M-YTaO4, vacant tantalum site by HSE06 (remark: further charges may be stable) → (-/2-) defect level above the top of the valence band 2.55 eV, (-/2-) defect level below the bottom of the conduction band 3.16 eV, (2-/5-) defect level above the top of the valence band 2.66 eV, (2-/5-) defect level below the bottom of the conduction band 3.05 eV
La2SiO5 in C2/c, (10-1) surface, ending in half a plane of O over O, from the bulk band edges by r2SCAN → VBM depth below vacuum 6.13 eV